DFT results

r2SCAN run on AgCu2 [Fd-3m], Au substituting for Ag, 1 in 8 finished: lattice constant a = 6.874 Å, mean distance from the doped site to its 16 nearest neighbours = 2.881 Å, change in volume per atom = -0.100 %
r2SCAN+rVV10 run on ZrNi4Cu [#216] finished: density of states within about 0.4 eV of the Fermi level = 0.647 states/eV per atom
HSE06 run on La2Rh4GaAs3 [#21], substitutional Pd on the Rh site (site 2 of 3), 1 in 12 finished: density of states within about 0.4 eV of the Fermi level = 0.443 states/eV per atom
LDA run on Ca3Sn2O7 [Cmc21], N substituting for O (next to 2 Ca and 2 Sn), 1 in 14 (remark: doubtful: it includes the strain energy of another functional's geometry) finished: substitution energy = 5.41 eV